compound & symmetry & system & functional & directional harmonic mean hole mass ⟨1/m$_h$*⟩⁻¹ [m₀] \\
\hline
In$_2$Al$_5$As$_4$P$_3$ & No. 160 & under 0.5 GPa pressure & r2SCAN & 0.311 \\
BaAl$_2$ZrO$_6$ & No. 14 & under 5 GPa pressure & r2SCAN & 1.497 \\